## Fe (Im-3m, cubic), fully relaxed (110)[001] shear deformation
GGA-PBEsol results
remark: past the first instability in PBEsol
d(Fe–Fe) (most elongated Fe–Fe bond, shear strain γ = 24.5%): 2.802 Å
d(Fe–Fe) (most elongated Fe–Fe bond, shear strain γ = 28%): 2.861 Å
d(Fe–Fe) (most elongated Fe–Fe bond, shear strain γ = 31.5%): 2.919 Å
d(Fe–Fe) (most elongated Fe–Fe bond, shear strain γ = 35%): 2.977 Å